W–4Re strained −1% glide, +1% normal / PBE in a virtual crystal (remark: counted from the easy core) / energy of the hard-core configuration 131 meV per b